1. half-Heusler ScNiBi: r²SCAN static permittivity 24
2. Bi$_2$OSe$_2$ [Cmc2$_1$, No. 36], n-type carriers: r²SCAN with spin–orbit coupling (remark: The undoped crystal's own electrons and holes change the coefficient by 10 μV/K or more up to 10¹⁸ per cm³ at 900 K, and the second set's often at heavier doping and lower temperature too. Those values hang on the gap, and on giving electrons and holes the same relaxation time. r2SCAN usually makes a gap too narrow. HSE06 gives these bands a gap of 0.79 eV) Seebeck coefficient at 900 K (doping 1e+18 per cm³) -271 μV/K, Seebeck coefficient at 900 K (doping 1e+19 per cm³) -290 μV/K, Seebeck coefficient at 900 K (doping 1e+20 per cm³) -150 μV/K, Seebeck coefficient at 900 K (doping 1e+21 per cm³) -100 μV/K
3. La2AgCuO2Te2 [P-4m2]: HSE06 electronic permittivity 7.10, refractive index 2.66, birefringence 0.121, reflectance below the gap 0.206, electronic polarisability 27.5 Å³ per formula unit
4. Ca$_{10}$(AsO$_4$)$_6$Se [P$\bar{3}$, No. 147], at 300 K: r²SCAN lattice thermal conductivity (a) 1.3 W/(m K), lattice thermal conductivity (b) 1.3 W/(m K), lattice thermal conductivity (c) 1.5 W/(m K)